crystal  symmetry  system  functional  remark  surface energy [J/m2]
Ca<sub>2</sub>Pd  P-62m  (10-10) slab, 20.5-Å-thick slab  PET-OMat-S (machine-learned potential)  -  0.38
Cu2GeS2Te  Imm2  (100) surface, 5.9 Å film  r²SCAN  -  0.41
TaNb<sub>4</sub>Se<sub>2</sub>S<sub>2</sub>  C2/m  (001) slab, 6.9-Å-thick slab  HSE06  doubtful: it includes the strain energy of another functional's geometry  0.85
Y<sub>2</sub>VAsO<sub>8</sub>  I-4m2  (100) slab, 3.5-Å-thick slab  HSE06  -  0.66
Hf<sub>2</sub>MoRu  P4/mmm  (110) slab, 6.8-Å-thick slab  mBEEF  doubtful: it includes the strain energy of another functional's geometry  2.43
Ag<sub>2</sub>CrGaF<sub>8</sub>  Cmmm  (010) slab, 7.6-Å-thick slab  PBEsol  -  0.07
IrNiCu<sub>4</sub>  P4/mmm  (101) slab, 10.1-Å-thick slab  BEEF-vdW  doubtful: it includes the strain energy of another functional's geometry  1.74
Ba3Zn4Ge2  C2/m  (110) surface, 12.4 Å film  HISS  doubtful: it includes the strain energy of another functional's geometry  0.77